Relaxed structures from a DFT study of interstitial C near the interface of Si4O5N2 on Si(001)

They can include metastable forms and reference structures, such as a clean host or a free molecule. Learned potentials proposed many of the starting structures, and made any amorphous part.

A periodic cell (CH6N22O54Si154, charge +2), relaxed in r2SCAN:
237
Lattice="11.5491 0 0 0 11.5491 0 -0.5436 -0.5228 28.8671" pbc="T T T"
Si 2.067 3.259 0.078
O 10.925 7.202 0.155
O 3.302 11.235 0.219
O 0.334 11.258 0.212
Si 9.374 3.769 0.548
Si 10.241 11.371 0.508
O 4.961 6.029 0.574
Si 4.947 11.222 0.577
Si 5.096 3.284 0.71
Si 4.483 7.574 0.656
O 1.82 1.617 0.942
Si 1.822 11.43 0.871
Si 9.479 7.404 0.98
Si 2.187 7.713 1.071
C 1.762 4.026 1.681
Si 9.502 1.755 1.842
O 5.481 8.061 1.856
Si 5.324 5.225 1.994
Si 9.53 9.544 1.96
Si 5.38 1.487 2.08
Si 9.352 5.488 2.216
Si 1.68 5.711 2.303
Si 5.516 9.661 2.272
Si 1.79 9.642 2.409
Si 1.686 2.429 2.512
Si 7.485 1.734 3.254
Si 7.313 5.604 3.357
Si 7.59 9.653 3.385
Si 11.197 1.891 3.523
Si 11.3 9.54 3.534
Si 3.647 5.673 3.618
Si 11.252 5.68 3.6
Si 3.655 1.805 3.665
Si 3.679 9.665 3.745
Si 7.438 3.68 4.723
Si 7.452 7.611 4.69
Si 7.524 -0.051 4.814
Si 11.306 -0.063 4.854
Si 11.306 3.766 4.941
Si 3.661 7.637 4.931
Si 11.284 7.622 4.901
Si 3.664 3.765 4.972
Si 3.601 -0.022 5.082
Si 5.623 -0.078 6.247
Si 9.398 -0.059 6.226
Si 9.324 3.745 6.208
Si 1.693 7.599 6.231
Si 5.619 7.613 6.207
Si 9.324 7.605 6.183
Si 1.629 -0.069 6.291
Si 1.699 3.73 6.284
Si 5.62 3.714 6.252
Si 1.696 1.823 7.648
Si 5.6 1.812 7.624
Si 9.407 1.835 7.602
Si 1.71 5.681 7.606
Si 5.609 5.682 7.571
Si 9.377 5.683 7.563
Si 1.675 9.526 7.579
Si 5.583 9.537 7.582
Si 9.38 9.533 7.553
Si 3.651 1.784 8.948
Si 3.664 5.67 8.936
Si 11.317 5.671 8.943
Si 3.62 9.532 8.899
Si 11.312 9.528 8.924
Si 7.499 1.796 8.981
Si 11.326 1.816 8.978
Si 7.494 5.677 8.969
Si 7.49 9.539 8.952
Si 3.643 -0.134 10.309
Si 11.351 -0.126 10.329
Si 3.665 3.715 10.277
Si 7.498 3.728 10.292
Si 11.353 3.734 10.307
Si 3.635 7.63 10.273
Si 7.502 7.623 10.3
Si 11.348 7.622 10.285
Si 7.496 -0.116 10.356
Si 1.749 3.684 11.647
Si 5.577 3.711 11.643
Si 9.415 3.673 11.626
Si 9.439 7.636 11.637
Si 5.557 7.688 11.624
Si 1.741 -0.145 11.702
Si 5.542 -0.135 11.69
Si 9.437 -0.127 11.697
Si 1.722 7.59 11.666
Si 9.468 5.642 12.845
Si 5.52 5.722 12.852
Si 5.555 1.789 13.031
Si 1.748 5.616 12.966
Si 1.741 1.779 13.066
Si 9.434 1.787 13.059
Si 1.791 9.486 13.091
Si 5.603 9.546 13.125
Si 9.438 9.517 13.081
Si 7.502 5.794 14.047
Si -0.225 5.455 14.245
Si 3.686 5.689 14.318
Si -0.192 1.722 14.442
Si 7.478 1.736 14.389
Si 3.666 1.828 14.448
Si -0.167 9.44 14.411
Si 3.703 9.472 14.536
Si 7.551 9.637 14.521
Si 7.319 3.873 15.279
Si -0.123 7.376 15.522
Si 7.523 7.562 15.595
Si -0.182 -0.216 15.817
Si 3.739 -0.091 15.818
Si -0.253 3.628 15.819
Si 3.617 3.82 15.751
Si 3.736 7.486 15.879
Si 7.637 -0.008 16.052
Si 9.076 3.862 16.729
Si 5.633 4.449 16.816
Si 9.487 7.082 16.771
Si 1.686 6.884 16.925
Si 1.754 0.185 17.027
H 1.728 1.683 17.031
Si 5.782 6.805 16.963
Si 1.706 4.379 17.065
Si 5.602 -0.049 17.297
N 9.296 5.425 17.393
Si 9.693 -0.03 17.505
O 8.328 2.75 17.744
O 1.372 7.85 18.217
O 5.398 10.099 18.189
O 6.077 3.948 18.348
N 5.682 1.344 18.392
N 9.782 7.621 18.402
O 1.984 3.695 18.533
O 6.289 6.966 18.514
O 9.479 10.221 18.452
O 10.245 1.114 18.572
Si 6.938 2.587 18.595
Si 9.717 5.993 18.937
Si 1.87 -0.066 19.359
O 11.155 5.428 19.433
Si 9.397 8.919 19.414
O 3.444 8.651 19.531
Si 4.458 9.924 19.533
N 3.591 -0.116 19.576
Si 4.574 1.31 19.749
Si 1.836 8.363 19.674
Si 7.152 7.038 19.892
N 1.072 1.47 19.953
Si 1.946 3.023 20.016
N 7.816 8.64 20.013
N 1.215 9.976 20.039
Si 10.897 1.303 20.073
O 7.467 2.285 20.084
N 8.501 5.893 20.111
N 3.517 2.51 20.53
O 1.385 7.084 20.657
O 10.396 8.992 20.738
O 7.603 -0.328 20.808
Si 0.47 5.686 20.793
O 5.436 9.694 20.799
O 10.642 -0.037 20.932
H 6.163 6.803 20.942
O 10.204 2.475 20.96
O 1.352 4.281 20.955
Si 7.039 9.725 21.069
Si 7.096 1.164 21.221
Si -0.077 10.15 21.165
N 5.411 1.141 21.291
Si 9.039 5.617 21.717
H 2.93 0.497 22.028
Si 3.919 1.579 22.014
N 10.773 5.856 22.003
O 8.659 4.135 22.241
Si 9.292 2.653 22.316
O 8.03 1.631 22.459
O 8.134 6.67 22.55
O 7.341 9.249 22.603
O 0.57 10.259 22.652
Si 7.263 7.791 23.308
O 5.675 7.401 23.355
O 4.02 1.977 23.586
O 10.189 2.458 23.648
H 1.311 4.789 23.699
Si 10.979 6.171 23.686
O 10.781 7.754 24.03
Si 1.041 10.802 24.123
O 2.56 -0.171 24.287
H 7.1 4.382 24.282
N 0.879 5.488 24.291
O 3.247 8.041 24.327
O 9.7 5.516 24.457
O 0.087 0.477 24.559
Si 4.735 7.479 24.666
Si 3.625 0.942 24.81
N 7.872 7.718 24.914
Si 10.571 1.61 24.968
N 7.15 4.933 25.129
N 0.899 9.424 25.13
Si 8.426 6.054 25.297
Si 10.923 8.7 25.345
O 4.945 0.204 25.384
O 4.635 5.994 25.351
Si 2.223 8.447 25.539
O 9.825 9.867 25.524
O 9.282 0.891 25.642
N 5.407 8.576 25.814
Si 1.382 5.516 25.936
O 3.034 1.891 25.973
Si 7.09 8.798 26.019
N 7.295 10.521 26.002
O -0.328 2.608 26.069
Si 5.78 5.121 26.124
O 2.521 4.406 26.25
O 1.871 7.026 26.252
Si 8.912 10.992 26.26
Si 5.954 -0.117 26.625
O 2.986 9.358 26.625
N 5.16 3.625 26.709
O 10.923 7.785 26.679
Si 3.477 3.222 26.8
N 8.892 6.072 26.938
N 0.082 5.153 27.04
Si 4.474 9.071 27.147
O 6.487 1.261 27.297
Si -0.164 3.475 27.427
O 6.309 5.971 27.422
Si 10.49 6.4 27.415
O 7.485 8.333 27.535
Si 6.12 2.736 27.895
Si 7.648 6.746 27.923
N 5.123 10.508 27.861
O 9.126 11.021 27.876
O 4.366 7.885 28.227
O 10.097 3.342 28.404
O 7.518 3.38 28.432
N 3.156 2.821 28.464
H 1.121 7.408 28.578

A periodic cell (CH6N22O54Si154), relaxed in r2SCAN:
237
Lattice="11.5491 0 0 0 11.5491 0 -0.5436 -0.5228 28.8671" pbc="T T T"
O 11.21 7.481 0.123
O 3.253 11.318 0.345
O 0.374 11.461 0.287
Si 10.284 11.491 0.487
Si 2.26 3.562 0.641
Si 9.358 3.863 0.56
O 5.255 5.978 0.561
Si 4.314 7.315 0.562
Si 1.39 8.19 0.56
Si 4.897 11.215 0.637
C 2.577 6.905 0.716
Si 5.253 3.268 0.842
Si 9.617 7.533 1.031
Si 1.802 11.442 1.151
Si 9.559 1.828 1.826
O 5.123 7.989 1.836
Si 2.07 5.582 1.877
Si 5.579 5.239 2.021
Si 9.519 9.66 1.97
Si 5.484 1.423 2.131
Si 1.848 1.89 2.244
Si 9.53 5.559 2.196
Si 5.36 9.557 2.24
Si 1.575 9.55 2.425
Si 7.576 1.714 3.256
Si 0.048 5.652 3.329
Si 7.496 9.595 3.311
Si 11.36 1.917 3.415
Si 7.5 5.627 3.371
Si 3.762 5.527 3.515
Si 3.702 1.709 3.63
Si 11.193 9.583 3.632
Si 3.544 9.517 3.701
Si 7.537 3.664 4.703
Si 7.505 7.605 4.691
Si 11.438 3.798 4.807
Si 11.358 7.539 4.795
Si 7.537 11.441 4.766
Si 11.304 0.006 4.857
Si 3.739 3.665 4.919
Si 3.682 7.489 4.858
Si 3.58 11.414 5.019
Si 9.457 3.741 6.124
Si 9.412 7.546 6.126
Si 9.404 -0.077 6.205
Si 1.773 3.701 6.223
Si 5.683 3.68 6.202
Si 1.731 7.546 6.184
Si 5.631 7.563 6.16
Si 5.618 11.41 6.18
Si 1.643 -0.089 6.272
Si 5.649 5.636 7.536
Si 9.416 5.646 7.531
Si 1.708 9.487 7.533
Si 5.62 9.484 7.536
Si 9.445 9.494 7.502
Si 1.724 1.808 7.615
Si 5.632 1.762 7.561
Si 9.437 1.834 7.557
Si 1.742 5.64 7.572
Si 3.69 1.771 8.906
Si 7.528 1.78 8.935
Si 11.354 1.79 8.946
Si 3.7 5.646 8.905
Si 7.53 5.644 8.939
Si 11.351 5.638 8.919
Si 3.654 9.507 8.861
Si 7.539 9.5 8.9
Si 11.357 9.494 8.9
Si 3.665 7.607 10.245
Si 3.67 -0.153 10.27
Si -0.171 -0.149 10.304
Si 7.534 -0.145 10.308
Si -0.183 3.704 10.289
Si 3.688 3.691 10.253
Si 7.509 3.698 10.271
Si -0.173 7.594 10.267
Si 7.534 7.595 10.273
Si 1.771 3.666 11.626
Si 5.594 3.702 11.631
Si 9.43 3.653 11.612
Si 1.752 7.568 11.646
Si 9.465 7.614 11.624
Si 5.587 7.672 11.604
Si 1.772 -0.16 11.676
Si 5.574 -0.146 11.652
Si 9.462 -0.146 11.678
Si 9.48 5.622 12.84
Si 5.54 5.711 12.848
Si 5.569 1.769 13.012
Si 1.76 5.595 12.956
Si 1.754 1.763 13.054
Si 9.447 1.769 13.052
Si 1.812 9.471 13.071
Si 5.624 9.536 13.103
Si 9.456 9.502 13.07
Si 7.518 5.785 14.045
Si -0.209 5.445 14.244
Si 3.699 5.681 14.309
Si -0.178 1.715 14.437
Si 7.485 1.732 14.38
Si 3.683 1.817 14.435
Si -0.143 9.425 14.393
Si 3.722 9.466 14.522
Si 7.563 9.631 14.512
Si 7.336 3.866 15.287
Si -0.118 7.369 15.526
Si 7.535 7.557 15.597
Si 3.624 3.814 15.746
Si -0.174 -0.234 15.807
Si 3.748 -0.097 15.817
Si -0.254 3.62 15.832
Si 3.744 7.48 15.874
Si 7.631 -0.01 16.055
Si 9.078 3.864 16.746
Si 5.635 4.448 16.807
Si 9.495 7.09 16.777
Si 1.694 6.884 16.925
Si 1.76 0.178 17.023
H 1.74 1.677 17.037
Si 5.79 6.802 16.96
Si 1.716 4.374 17.063
Si 5.594 -0.046 17.315
N 9.291 5.433 17.414
Si 9.691 -0.04 17.475
O 8.318 2.761 17.777
O 1.381 7.847 18.228
O 5.382 10.108 18.222
N 5.666 1.341 18.431
O 6.056 3.95 18.354
N 9.78 7.636 18.42
O 10.259 1.121 18.525
O 2.001 3.708 18.548
O 6.292 6.971 18.522
O 9.473 10.238 18.466
Si 6.918 2.595 18.607
Si 9.711 6.006 18.949
Si 1.862 -0.055 19.358
O 11.146 5.438 19.449
Si 9.394 8.938 19.427
N 3.577 -0.108 19.622
O 3.429 8.664 19.57
Si 4.446 9.934 19.564
Si 1.819 8.374 19.686
Si 4.559 1.316 19.796
N 1.063 1.487 19.95
Si 7.15 7.054 19.898
Si 10.884 1.328 20.028
Si 1.946 3.035 20.027
N 7.812 8.656 20.032
N 1.198 9.99 20.049
O 7.43 2.301 20.107
N 8.501 5.918 20.135
N 3.506 2.523 20.575
O 1.369 7.098 20.676
O 7.578 -0.319 20.833
Si 0.462 5.694 20.805
O 10.383 9.03 20.765
O 5.426 9.694 20.831
O 10.612 -0.001 20.899
O 10.164 2.509 20.886
O 1.351 4.296 20.967
H 6.166 6.822 20.957
Si 7.031 9.728 21.095
Si 7.071 1.174 21.24
Si -0.091 10.202 21.172
N 5.39 1.152 21.346
Si 9.037 5.639 21.738
N 10.774 5.85 22.024
H 2.917 0.53 22.093
Si 3.906 1.61 22.08
O 8.649 4.154 22.248
Si 9.278 2.669 22.26
O 8.021 1.65 22.458
O 8.142 6.683 22.594
O 7.339 9.252 22.63
O 0.559 10.4 22.655
O 5.688 7.407 23.417
Si 7.271 7.802 23.358
O 10.21 2.438 23.55
O 4.001 2.035 23.653
H 1.459 4.968 23.657
Si 11.004 6.19 23.699
O 10.79 7.797 23.941
Si 1.037 10.901 24.148
N 0.915 5.52 24.308
O 2.538 -0.053 24.361
H 7.157 4.355 24.401
O 3.269 8.036 24.352
O 9.73 5.572 24.515
O 0.07 0.543 24.641
Si 4.747 7.471 24.734
Si 3.617 1.034 24.923
Si 10.498 1.66 24.932
N 7.875 7.738 24.97
N 0.903 9.47 25.075
N 7.193 4.936 25.228
Si 10.91 8.776 25.232
O 4.927 0.237 25.443
O 4.671 5.984 25.413
Si 8.446 6.086 25.362
O 9.802 9.934 25.401
Si 2.223 8.501 25.53
O 9.198 0.923 25.566
N 5.397 8.55 25.904
O 11.005 2.768 25.979
Si 1.43 5.56 25.965
N 7.271 10.525 26.04
O 3.079 1.956 26.135
Si 7.072 8.808 26.086
Si 5.812 5.13 26.225
Si 8.896 11.02 26.221
O 1.857 7.094 26.261
O 2.55 4.468 26.368
O 10.882 7.871 26.565
O 2.985 9.438 26.588
Si 5.923 -0.127 26.689
N 5.167 3.655 26.817
Si 3.463 3.285 27.02
N 0.062 5.237 26.97
N 8.944 6.136 27.008
Si 4.414 9.044 27.216
O 6.496 1.246 27.339
Si -0.33 3.598 27.337
Si 10.55 6.503 27.338
O 6.385 6.044 27.465
O 7.518 8.383 27.601
O 9.223 11.035 27.814
N 5.088 10.48 27.914
Si 6.135 2.721 27.95
Si 7.718 6.807 27.998
O 0.813 2.83 28.159
O 4.144 7.833 28.235
O 9.984 3.608 28.348
H 0.957 8.565 28.264
O 7.514 3.423 28.434
N 3.261 2.96 28.727

A periodic cell (CH6N22O54Si154, charge -1, net moment 1 μB), relaxed in r2SCAN:
237
Lattice="11.5491 0 0 0 11.5491 0 -0.5436 -0.5228 28.8671" pbc="T T T"
Si 2.268 3.024 0.16
O 10.942 7.269 0.167
O 0.391 11.473 0.34
O 3.292 11.414 0.385
Si 10.298 11.47 0.526
Si 9.401 3.825 0.571
O 5.094 6.02 0.589
Si 4.504 7.527 0.684
Si 4.932 11.277 0.662
Si 5.209 3.284 0.763
Si 9.504 7.442 1.019
Si 2.211 7.497 1.11
Si 1.832 0.017 1.188
C 1.701 3.749 1.635
O 5.52 8.074 1.84
Si 9.542 1.8 1.866
Si 5.386 5.217 2.035
Si 9.562 9.59 1.965
Si 5.453 1.497 2.147
Si 9.379 5.512 2.241
Si 1.715 5.446 2.284
Si 1.801 9.49 2.347
Si 5.508 9.662 2.302
Si 1.728 2.067 2.39
Si 7.546 1.736 3.281
Si 7.35 5.593 3.391
Si 7.604 9.648 3.387
Si 11.268 1.819 3.534
Si 11.34 9.473 3.534
Si 3.643 5.605 3.6
Si 11.319 5.618 3.572
Si 3.659 1.734 3.662
Si 3.653 9.579 3.745
Si 7.476 7.604 4.703
Si 7.559 -0.069 4.825
Si 7.471 3.663 4.752
Si 11.313 3.708 4.928
Si 3.692 7.555 4.926
Si 11.304 7.555 4.891
Si 11.314 11.423 4.858
Si 3.696 3.693 4.954
Si 3.629 11.454 5.067
Si 5.63 3.682 6.249
Si 9.365 3.712 6.217
Si 1.714 7.555 6.22
Si 5.636 7.583 6.215
Si 9.355 7.565 6.186
Si 5.641 11.425 6.24
Si 9.426 11.433 6.24
Si 1.654 -0.109 6.275
Si 1.721 3.691 6.256
Si 1.705 1.789 7.63
Si 5.614 1.77 7.612
Si 9.416 1.795 7.604
Si 1.722 5.637 7.594
Si 5.633 5.643 7.572
Si 9.383 5.648 7.574
Si 1.693 9.489 7.566
Si 5.614 9.497 7.587
Si 9.389 9.49 7.568
Si 3.663 1.76 8.934
Si 3.678 5.644 8.927
Si 11.332 5.642 8.94
Si 3.635 9.505 8.891
Si 11.332 9.497 8.922
Si 7.509 1.763 8.979
Si 11.342 1.786 8.973
Si 7.505 5.648 8.982
Si 7.506 9.506 8.97
Si -0.194 -0.152 10.328
Si 3.646 -0.158 10.299
Si -0.193 3.705 10.305
Si 3.67 3.687 10.27
Si 7.499 3.694 10.297
Si -0.192 7.596 10.284
Si 3.645 7.604 10.266
Si 7.506 7.59 10.316
Si 7.499 -0.144 10.364
Si 1.756 3.668 11.642
Si 5.577 3.697 11.647
Si 9.421 3.656 11.629
Si 9.449 7.614 11.641
Si 5.558 7.668 11.631
Si 1.748 -0.163 11.696
Si 5.54 -0.148 11.691
Si 9.442 -0.144 11.703
Si 1.732 7.566 11.66
Si 9.468 5.624 12.854
Si 5.519 5.707 12.865
Si 5.544 1.771 13.034
Si 1.744 5.596 12.969
Si 1.734 1.764 13.064
Si 9.432 1.774 13.066
Si 1.792 9.465 13.081
Si 5.597 9.529 13.127
Si 9.437 9.498 13.082
Si 7.502 5.79 14.05
Si -0.223 5.447 14.254
Si 3.678 5.683 14.323
Si -0.194 1.717 14.444
Si 7.469 1.736 14.386
Si 3.656 1.82 14.449
Si -0.162 9.42 14.396
Si 3.695 9.46 14.535
Si 7.546 9.624 14.517
Si 7.32 3.872 15.286
Si -0.134 7.372 15.533
Si 7.521 7.557 15.607
Si -0.193 -0.239 15.797
Si 3.717 -0.103 15.817
Si -0.268 3.622 15.833
Si 3.598 3.816 15.756
Si 3.723 7.482 15.89
Si 7.618 -0.018 16.043
Si 9.068 3.871 16.736
Si 5.614 4.454 16.798
Si 9.483 7.09 16.784
Si 1.671 6.897 16.939
Si 1.729 0.168 17.025
Si 5.772 6.804 16.963
H 1.713 1.667 17.05
Si 1.689 4.389 17.062
Si 5.58 -0.056 17.282
N 9.286 5.433 17.419
Si 9.674 -0.053 17.456
O 8.308 2.757 17.751
O 1.354 7.867 18.239
O 5.378 10.105 18.204
O 6.044 3.956 18.342
N 5.647 1.349 18.372
N 9.782 7.633 18.425
O 10.253 1.113 18.49
O 1.966 3.72 18.543
O 6.28 6.957 18.524
O 9.466 10.23 18.456
Si 6.903 2.595 18.568
Si 9.711 6.003 18.954
Si 1.839 -0.059 19.358
Si 9.386 8.936 19.425
O 11.148 5.442 19.456
Si 4.436 9.936 19.542
N 3.56 -0.11 19.576
O 3.416 8.669 19.558
Si 4.541 1.317 19.729
Si 1.807 8.381 19.698
N 1.045 1.49 19.939
Si 7.145 7.044 19.898
Si 10.865 1.331 19.994
Si 1.925 3.037 20.014
N 7.8 8.649 20.013
O 7.41 2.3 20.064
N 8.5 5.914 20.135
N 1.191 9.995 20.086
N 3.496 2.519 20.522
O 1.375 7.098 20.68
O 7.575 -0.319 20.779
O 10.118 2.523 20.806
Si 0.461 5.699 20.815
O 10.365 9.042 20.77
O 5.416 9.698 20.808
O 10.592 0.011 20.878
O 1.34 4.291 20.97
H 6.156 6.814 20.952
Si 7.023 9.734 21.066
Si 7.05 1.167 21.186
Si -0.117 10.218 21.193
N 5.373 1.122 21.264
Si 9.038 5.651 21.746
H 2.885 0.526 22.031
Si 3.9 1.582 22.005
N 10.774 5.883 22.027
Si 9.253 2.656 22.199
O 8.659 4.155 22.236
O 7.976 1.663 22.41
O 8.122 6.708 22.563
O 7.347 9.282 22.601
O 0.484 10.43 22.694
Si 7.261 7.834 23.335
O 10.223 2.315 23.425
O 5.669 7.473 23.378
O 4.062 1.985 23.564
H 1.308 4.765 23.721
Si 11.006 6.189 23.714
O 10.832 7.774 24.061
Si 1.011 10.921 24.182
O 2.545 -0.08 24.298
H 7.164 4.377 24.323
N 0.913 5.499 24.295
O 3.26 8.111 24.345
O 9.696 5.56 24.446
O 0.107 0.602 24.721
Si 4.738 7.529 24.704
Si 3.641 1.005 24.832
Si 10.45 1.667 24.886
N 7.868 7.764 24.935
N 7.172 4.983 25.13
N 0.9 9.503 25.128
O 4.661 6.03 25.348
Si 8.441 6.103 25.318
O 4.93 0.228 25.423
Si 10.934 8.76 25.357
O 9.183 0.887 25.525
Si 2.225 8.528 25.549
O 9.811 9.909 25.466
O 10.727 2.935 25.827
O 3.068 2.012 25.933
N 5.397 8.606 25.869
Si 1.414 5.566 25.956
Si 5.805 5.156 26.134
Si 7.079 8.824 26.069
N 7.282 10.54 26.054
O 1.846 7.102 26.221
O 2.593 4.52 26.317
Si 8.907 11.017 26.255
O 2.982 9.423 26.648
Si 5.936 -0.096 26.68
N 5.21 3.664 26.715
O 10.922 7.895 26.717
Si 3.517 3.287 26.849
N 8.922 6.138 26.946
N 0.068 5.237 26.995
Si -0.369 3.58 27.234
Si 4.453 9.099 27.212
O 6.503 1.286 27.303
O 6.339 6.03 27.408
Si 10.515 6.488 27.433
O 0.877 2.64 27.641
O 7.502 8.365 27.572
O 9.242 -0.48 27.843
Si 6.167 2.77 27.917
N 5.1 10.536 27.917
Si 7.676 6.776 27.96
O 4.303 7.879 28.24
O 7.578 3.415 28.399
O 10.093 3.499 28.406
N 3.317 2.818 28.493
H 1.205 7.191 28.593

A periodic cell (CH6N22O54Si154, charge +1, net moment 1 μB), relaxed in r2SCAN:
237
Lattice="11.5491 0 0 0 11.5491 0 -0.5436 -0.5228 28.8671" pbc="T T T"
O 11.216 7.497 0.121
O 3.264 11.333 0.333
O 0.382 11.457 0.278
Si 1.299 8.222 0.534
Si 10.288 11.494 0.474
Si 2.279 3.553 0.624
Si 9.36 3.858 0.552
O 5.181 5.98 0.555
Si 4.329 7.355 0.592
Si 4.911 11.228 0.63
Si 5.266 3.262 0.831
C 2.537 6.971 0.846
Si 9.589 7.533 1.04
Si 1.814 11.464 1.125
Si 9.562 1.825 1.817
Si 2.034 5.562 1.947
O 5.127 8.007 1.856
Si 5.564 5.233 2.011
Si 9.528 9.665 1.966
Si 5.493 1.428 2.132
Si 9.514 5.552 2.189
Si 5.383 9.587 2.25
Si 1.847 1.903 2.252
Si 1.624 9.571 2.421
Si 7.584 1.715 3.255
Si 7.514 9.598 3.319
Si 11.354 1.908 3.414
Si 0.008 5.632 3.354
Si 7.487 5.633 3.364
Si 3.774 5.53 3.533
Si 3.71 1.715 3.629
Si 11.218 9.558 3.614
Si 3.579 9.531 3.722
Si 7.533 3.666 4.697
Si 7.506 7.605 4.692
Si 11.321 -0.01 4.845
Si 11.43 3.777 4.824
Si 11.365 7.53 4.803
Si 7.545 11.446 4.769
Si 3.731 3.663 4.928
Si 3.684 7.495 4.871
Si 3.582 11.429 5.03
Si 9.446 3.737 6.129
Si 9.413 7.541 6.127
Si 9.417 -0.088 6.198
Si 1.768 3.698 6.234
Si 5.684 3.684 6.201
Si 1.734 7.543 6.194
Si 5.639 7.565 6.167
Si 5.625 11.412 6.183
Si 1.644 -0.09 6.279
Si 5.65 5.636 7.54
Si 9.418 5.643 7.534
Si 1.709 9.486 7.54
Si 5.62 9.486 7.54
Si 9.448 9.489 7.503
Si 1.724 1.805 7.623
Si 5.632 1.764 7.562
Si 9.442 1.825 7.552
Si 1.743 5.637 7.581
Si 3.692 1.769 8.91
Si 7.532 1.776 8.932
Si 3.702 5.644 8.91
Si 7.532 5.643 8.942
Si 11.351 5.637 8.925
Si 3.655 9.505 8.866
Si 7.541 9.498 8.901
Si 11.357 9.492 8.904
Si 11.353 1.789 8.95
Si 3.666 7.606 10.249
Si -0.171 -0.151 10.307
Si 3.67 -0.155 10.274
Si 7.534 -0.148 10.308
Si -0.182 3.702 10.293
Si 3.69 3.689 10.256
Si 7.513 3.695 10.27
Si -0.172 7.592 10.271
Si 7.535 7.593 10.275
Si 1.772 3.664 11.629
Si 5.598 3.698 11.631
Si 9.431 3.652 11.615
Si 1.753 7.566 11.649
Si 9.465 7.613 11.626
Si 5.588 7.67 11.606
Si 1.772 -0.161 11.678
Si 5.575 -0.149 11.654
Si 9.461 -0.148 11.68
Si 9.48 5.621 12.842
Si 5.542 5.708 12.848
Si 5.57 1.767 13.013
Si 1.761 5.593 12.958
Si 1.754 1.762 13.056
Si 9.447 1.768 13.054
Si 1.812 9.47 13.073
Si 5.624 9.534 13.106
Si 9.455 9.5 13.072
Si 7.518 5.784 14.047
Si -0.209 5.443 14.245
Si 3.7 5.679 14.308
Si -0.177 1.713 14.438
Si 7.485 1.73 14.381
Si 3.684 1.815 14.436
Si -0.143 9.424 14.394
Si 3.722 9.464 14.523
Si 7.563 9.63 14.514
Si 7.335 3.865 15.287
Si -0.118 7.368 15.526
Si 7.534 7.556 15.598
Si 3.625 3.812 15.746
Si -0.173 -0.235 15.807
Si 3.749 -0.099 15.817
Si -0.254 3.618 15.832
Si 3.744 7.478 15.874
Si 7.632 -0.012 16.055
Si 9.077 3.862 16.746
Si 5.635 4.446 16.808
Si 9.494 7.088 16.777
Si 1.694 6.882 16.925
Si 1.76 0.177 17.023
H 1.74 1.676 17.033
Si 5.788 6.8 16.96
Si 1.715 4.374 17.062
Si 5.595 -0.049 17.316
N 9.29 5.432 17.413
Si 9.691 -0.04 17.474
O 8.318 2.759 17.775
O 1.381 7.844 18.229
O 5.382 10.106 18.222
N 5.668 1.339 18.43
O 6.057 3.949 18.353
N 9.778 7.634 18.419
O 10.261 1.122 18.521
O 2 3.709 18.546
O 6.287 6.97 18.523
O 9.472 10.238 18.465
Si 6.92 2.593 18.607
Si 9.71 6.005 18.947
Si 1.863 -0.055 19.358
O 11.144 5.435 19.449
Si 9.393 8.938 19.425
N 3.577 -0.109 19.623
O 3.429 8.662 19.571
Si 4.445 9.933 19.564
Si 1.819 8.373 19.686
Si 4.56 1.315 19.793
N 1.064 1.487 19.949
Si 7.147 7.054 19.897
Si 10.885 1.329 20.024
Si 1.946 3.035 20.024
N 7.811 8.654 20.031
N 1.197 9.99 20.05
O 7.432 2.301 20.108
N 8.499 5.918 20.135
N 3.508 2.523 20.571
O 1.366 7.098 20.678
O 7.579 -0.32 20.835
Si 0.464 5.691 20.8
O 10.381 9.03 20.765
O 5.425 9.693 20.832
O 10.61 0.001 20.896
O 10.165 2.511 20.883
O 1.352 4.295 20.967
H 6.169 6.823 20.962
Si 7.03 9.728 21.092
Si 7.071 1.173 21.239
Si -0.095 10.203 21.166
N 5.391 1.151 21.345
Si 9.037 5.633 21.733
N 10.775 5.843 22.024
H 2.914 0.536 22.095
Si 3.907 1.613 22.073
Si 9.278 2.667 22.255
O 8.649 4.153 22.254
O 8.023 1.648 22.459
O 8.149 6.673 22.61
O 7.339 9.248 22.629
O 0.549 10.404 22.657
O 5.69 7.402 23.423
Si 7.274 7.8 23.352
O 10.212 2.439 23.549
O 4.003 2.037 23.65
H 1.474 4.986 23.651
Si 11.005 6.187 23.692
O 10.79 7.794 23.935
Si 1.034 10.906 24.141
N 0.919 5.519 24.309
O 2.537 -0.056 24.36
H 7.156 4.359 24.402
O 3.268 8.03 24.354
O 9.746 5.572 24.536
O 0.074 0.547 24.655
Si 4.747 7.466 24.732
Si 3.615 1.035 24.91
Si 10.499 1.665 24.928
N 7.874 7.738 24.972
N 0.901 9.472 25.073
N 7.196 4.936 25.232
Si 10.908 8.78 25.217
O 4.921 0.239 25.447
O 4.669 5.982 25.42
Si 8.447 6.088 25.355
O 9.799 9.936 25.387
Si 2.22 8.505 25.523
O 9.2 0.929 25.57
N 5.393 8.541 25.914
O 11.001 2.78 25.98
Si 1.435 5.566 25.956
N 7.271 10.522 26.036
O 3.074 1.961 26.123
Si 7.071 8.806 26.084
Si 5.814 5.13 26.223
Si 8.897 11.022 26.208
O 1.86 7.098 26.272
O 2.555 4.485 26.396
O 10.875 7.877 26.559
O 2.978 9.443 26.586
Si 5.925 -0.128 26.68
N 5.172 3.651 26.811
Si 3.471 3.282 27.004
N 0.077 5.25 26.988
N 8.939 6.134 27.011
Si 4.407 9.052 27.21
O 6.502 1.24 27.339
Si -0.33 3.605 27.334
Si 10.542 6.506 27.319
O 6.375 6.036 27.481
O 7.512 8.382 27.604
O 9.229 11.025 27.804
Si 6.145 2.717 27.936
N 5.092 10.477 27.912
Si 7.711 6.807 27.994
O 0.814 2.838 28.162
O 4.097 7.848 28.246
H 0.94 8.548 28.22
O 7.522 3.42 28.421
O 9.995 3.625 28.358
N 3.271 2.953 28.717
